Computed values

Crystal	System	Theory	Remark	Result
amorphous SiO₂ surface bearing 4.1 OH groups per nm²	reaction [C5H13O2Si]* + Ru(dmbd)(CO)3 → [C5H13O2Si]Ru(dmbd)(CO)2* + CO (Ru(dmbd)(CO)3 = tricarbonyl(2,3-dimethylbutadiene)ruthenium) at a full inhibitor layer of trimethoxy(propyl)silane (bound by Si(nPr)(OMe)3 + H* → SiC5H13O2* + CH4O; 2.8 per nm²), less one molecule per cell,, surface cell area 1.45 nm²	ωB97M-V//r²SCAN+rVV10	not checked against measurements; one patch of a glass that a learned potential made; the slab has a lower form	energy of the adsorbed products relative to the separated reactants 0.66 eV; overall energy change of reaction from isolated reactants to isolated products 0.81 eV
bare TiN(100) slab	reaction Ru(tmm)(CO)3 → Ru(tmm)(CO)2* + CO* (Ru(tmm)(CO)3 = tricarbonyl(trimethylenemethane)ruthenium) at a full inhibitor layer of trichloro(propyl)silane (bound by Si(nPr)Cl3 → SiC3H7Cl2* + Cl*; 1.7 per nm²), less one molecule per cell,, surface cell area 1.78 nm²	rev-vdW-DF2//r²SCAN+rVV10	not checked against measurements; its electronic state is in doubt	energy of the adsorbed products relative to the separated reactants -0.63 eV
clean Mo(110)	reaction HfCp(NMe2)3 → C11H22HfN3* + H* (by C-H scission; HfCp(NMe2)3 = (cyclopentadienyl)tris(dimethylamido)hafnium), surface cell area 1.12 nm²	r²SCAN+rVV10	not checked against measurements	energy of the adsorbed products relative to the separated reactants -4.06 eV
hydroxylated monoclinic ZrO2(-111), with 4.5 bridging OH per nm²	reaction O-[C3H9Si]* + Hf(NMe2)4 → O-Hf(NMe2)3* + [C3H9Si]NMe2 (Hf(NMe2)4 = tetrakis(dimethylamido)hafnium) at a full inhibitor layer of (dimethylamino)trimethylsilane (bound by SiMe3(NMe2) + H* → SiC3H9* + C2H7N; 3.0 per nm²), less one molecule per cell,, 1.33 nm² cell	optB88-vdW//r²SCAN+rVV10	not checked against measurements	energy of the adsorbed products relative to the separated reactants -0.12 eV
the reaction CH3CH2CH2CH3* → CH3CH2CH2CH2* + H* on W(110)	-	RPBE//rev-vdW-DF2	not checked against measurements	energy of reaction with all species adsorbed separately -0.50 eV
the reaction SiI3OCH(CH2N(CH3)2)(CH3)* → dmap* + SiI3* on Si-terminated NiSi2(111)	dmap: 1-dimethylamino-2-propoxide	r²SCAN+rVV10//rev-vdW-DF2	not checked against measurements	energy of reaction with all species adsorbed separately -1.13 eV
CH₂CHCHCH₂* → CH₂CHCHCH* + H* on Ru(0001)	-	RPBE//rev-vdW-DF2	not checked against measurements	energy of reaction with all species adsorbed separately -0.28 eV
elementary step CH₃CH* + * → CH₂CH* + H* on Al₃Ta(110) with Al termination	-	rev-vdW-DF2	not checked against measurements	energy of reaction with all species adsorbed separately 0.74 eV
the reaction N2* → 2 N* on Cu(111)	-	optB88-vdW//rev-vdW-DF2	not checked against measurements	energy of reaction with all species adsorbed separately 2.74 eV
reaction Rh(CH2CHCHCH2)(Cp)* + O* → Rh(CH2CHCCH2)(Cp)* + OH* on Rh(211)	-	rev-vdW-DF2	this method puts whole depositions too far uphill	energy of reaction with all species adsorbed separately -0.88 eV
chlorine transfer from adsorbed SiCl₃I to the Si-terminated HfSi(210) surface (b < c < a setting) to form adsorbed SiCl₂I	-	optB88-vdW//rev-vdW-DF2	not checked against measurements; an adsorbate has partly split	energy of reaction with all species adsorbed separately -1.08 eV
organosilicate glass (SiCOH) with two methyl groups to three Si (modelled as Si27C18O45H54)	reaction Si-CH3 + HF → Si-F + CH4 of one molecule with one Si-CH3 bond, at one 1.84 Å bond picked for a low product, with the attacked Si bonded to 3 O and 1 C, and the leaving C to 3 H and 1 Si at angles of 107°, 112° and 113° to the bond	r²SCAN on r²SCAN+rVV10 geometries	the same calculation in r2SCAN+rVV10 missed its lab check on reaction energies; the glass is a bond-switching model	reaction energy (relative to the gas-phase molecule and pristine glass, by-product in the gas phase, negative if exothermic) -1.86 eV
reaction C2H2* → 2 CH* on Ir(111) precovered with 7.8 CH per nm²	supercell area of 1.03 nm²	r²SCAN+rVV10//rev-vdW-DF2	not checked against measurements	energy of reaction with all species adsorbed separately -0.17 eV
reaction between adsorbed Ir(CH₂CHCH₂)(CO)₃ and one hydrogen adatom yielding surface-bound Ir(CO)₃ and CH₃CHCH₂ on the Si-terminated (011) face of IrSi (axes chosen so that b < a < c)	-	optB88-vdW//rev-vdW-DF2	this method puts whole depositions too far uphill	energy of reaction with all species adsorbed separately -0.83 eV
dissociation of adsorbed SiFI₃ into adsorbed SiI₃ and an adsorbed F atom on Ni-terminated δ-Ni₂Si(100) (axes b < a < c)	-	r²SCAN+rVV10//rev-vdW-DF2	not checked against measurements	energy of reaction with all species adsorbed separately -0.72 eV
the reaction TiCpCl3* → Ti(cyclo[CCHCHCHCH])Cl3* + H* on Si-terminated C49-TiSi2(021) (axes a < c < b)	-	r²SCAN+rVV10//rev-vdW-DF2	this method puts whole depositions too far uphill	energy of reaction with all species adsorbed separately -0.72 eV
amorphous Al3O3N	reaction Al-N + H2O → Al-OH + H-N of one molecule with one Al-N bond, at one 1.87 Å bond picked for a low transition state, with the attacked Al bonded to 3 O and 1 N, and the leaving N to 4 Al at angles of 87°, 116° and 129° to the bond	r²SCAN on r²SCAN+rVV10 geometries	the same calculation in r2SCAN+rVV10 missed its lab check on reaction energies; a learned potential made the glass; other bonds change too; the search is unsure in glasses with a metal; the attacked bond doesn't fully break	overall reaction energy from the free gas molecule and guest-free glass to the product (negative if downhill) 0.44 eV
Al(N(CH₃)₂)2(Cp)* → Al(N(CH₃)₂)(Cp)* + N(CH₃)₂* on the Al/Ir-terminated IrAl(110) surface	-	r²SCAN+rVV10//rev-vdW-DF2	this method puts whole depositions too far uphill	energy of reaction with all species adsorbed separately 0.06 eV
Si(001) 2×1 surface without co-adsorbates	reaction SiH2Cl* → SiHCl* + H* (decomposition of an adsorbed fragment; the group's H moves to a surface Si atom that is three or more bonds from its site, and its Si atom bonds to a surface Si atom that is two bonds from its site) at the two atoms of one dimer (Ge-SiH2Cl and Ge-Cl), 2.36 nm² supercell	HSE06-D3(BJ)//r²SCAN+rVV10	not checked against measurements; other bonds change too	reaction energy -0.85 eV
Ta(110) with 3.3 Cl/nm² on the terrace	etch step *TaCl3 + *Cl → TaCl4(g) (the Ta is an adatom, and takes Cl from the terrace), 1.23 nm² supercell	RPBE//r²SCAN+rVV10	not checked against measurements; its electronic state is in doubt	ΔEr for forming the adsorbed products, before they desorb 0.73 eV
bare Pt(111)	reaction HfCp2Cl2 → Hf(C5H5)2Cl* + Cl* (HfCp2Cl2 = dichlorobis(cyclopentadienyl)hafnium), 1.07 nm² cell	RPBE//r²SCAN+rVV10	not checked against measurements; its electronic state is in doubt	energy of the adsorbed products relative to the separated reactants, with surface annealing 1.31 eV
aminated m-HfO₂(001) with 3.8 bridging NH₂ and 3.8 bridging OH per nm²	etch step *Hf + *OH + HF(g) + H2O(g) → *Hf-F + H2O(g) + H2O(g) (HF turning OH into H2O, with H2O as the proton's relay), 1.06 nm² supercell	ωB97M-V//r²SCAN+rVV10	not checked against measurements; other bonds change too; the surface is metastable, as it has a lower form	ΔEr from isolated reactants to desorbed products -0.29 eV; energy of the adsorbed product state with respect to the separated reactants -1.92 eV; energy required to desorb both product molecules into the gas phase 1.63 eV
NH₂/NH-terminated amorphous Si₃N₄ (4.3 NH₂/nm², 4.3 NH/nm²)	reaction MeSO3H → CH3SO3* + H* (MeSO3H = methanesulfonic acid), surface cell area 1.16 nm²	r²SCAN+rVV10	not checked against measurements; its edge-sharing tetrahedra may be unusually reactive; one patch of a glass that a learned potential made; the slab has a lower form	energy of the adsorbed products relative to the separated reactants -1.86 eV
adsorbate-free Si(100)-p(2×2), buckled dimers	etch step CH3Cl(g) → CH3 (on 1 Si) + Cl (on 1 Si) (CH3Cl breaking its C-Cl bond), 1.18 nm² supercell	r²SCAN+rVV10	not checked against measurements; its electronic state is in doubt	reaction energy relative to the separated reactants, at the most favorable site found -3.50 eV
elementary step SiCl₃I* + * → SiCl₂I* + Cl* on TaSi₂(101̄2) with Si termination	-	rev-vdW-DF2	not checked against measurements	energy of reaction with all species adsorbed separately -1.34 eV
the reaction CH3CH* → CH2CH* + H* on Si-terminated Mo3Si(110)	-	RPBE//rev-vdW-DF2	not checked against measurements	energy of reaction with all species adsorbed separately 0.42 eV
SiH₄* dissociation to SiH₃* + H* on Si-terminated RhSi(011), a MnP-type structure indexed with b < a < c	-	optB88-vdW//rev-vdW-DF2	not checked against measurements	energy of reaction with all species adsorbed separately -0.97 eV
surface reaction NH₃* + I* ⟶ NH₂* + HI* on the Al/Sc-terminated Al₃Sc(111) slab	-	RPBE//rev-vdW-DF2	not checked against measurements	energy of reaction with all species adsorbed separately 1.46 eV
dissociation of adsorbed Ta(HI)(NH) to adsorbed Ta(NH) and HI on N-terminated ε-TaN(101̄1)	-	RPBE//rev-vdW-DF2	this method puts whole depositions too far uphill	energy of reaction with all species adsorbed separately 0.04 eV
amorphous InGaZnO4 with 6.9 OH per nm²	reaction O-H* + SiHCl3 → O-SiHCl2* + HCl (first ligand exchange), 1.16 nm² cell	RPBE//r²SCAN+rVV10	not checked against measurements; one patch of a glass that a learned potential made	ΔE from infinitely separated reactants to infinitely separated products -0.27 eV; E(separated products) − E(separated reactants) at the best site found -0.11 eV; pre-desorption reaction energy E_rxn (vs. separated reactants) -0.22 eV; desorption energy of the gas-phase product -0.05 eV
*HCO → *CH + *O on the Al/Ni-terminated NiAl(110) facet	-	r²SCAN+rVV10//rev-vdW-DF2	not checked against measurements	energy of reaction with all species adsorbed separately -1.12 eV
clean Co(0001)	reaction [C6H5N]H* + Hf(NMe2)4 → [C6H5N]Hf(NMe2)3* + HNMe2 (Hf(NMe2)4 = tetrakis(dimethylamido)hafnium) at a full inhibitor layer of aniline (bound by aniline → C6H6N* + ½ H2; 2.0 per nm²), surface cell area 1.47 nm²	rev-vdW-DF2//r²SCAN+rVV10	not checked against measurements	energy of the adsorbed products relative to the separated reactants -0.63 eV